Computed values

IrRhCuSi in F-43m, neutral Cu vacancy, 32-atom cell | r²SCAN | mean outward shift of the defect site's first shell of neighbours: -0.038 Å | largest shift of a host atom: 0.060 Å
MnCoPtAl in F-43m, neutral Al vacancy, 32-atom cell | r²SCAN | mean outward shift of the defect site's first shell of neighbours: -0.022 Å | largest shift of a host atom: 0.034 Å